Q: What does DFT (LDA) give for In<sub>2</sub>Al<sub>3</sub>GaP<sub>4</sub>Sb<sub>2</sub> (space group Cm) (remark: doubtful: it includes the strain energy of another functional's geometry)?
A: The energy of mixing from InGa2P2Sb and InAl2P2Sb in the Cm structure is 1.528 meV/atom.